DFT results

Calculations on AgTaO3 (space group R-3c) with r²SCAN (remark: has imaginary modes) yield a highest phonon frequency of 927 cm-1.